[r2SCAN] triclinic Sc10FeRu (P-1, triclinic): average nearest-neighbor distance around Ru (CN = 8) = 2.744 Å